HSE06 gives BaSr2UO6 (space group Pc) a total magnetic moment per atom of 0.00 Bohr magnetons per atom.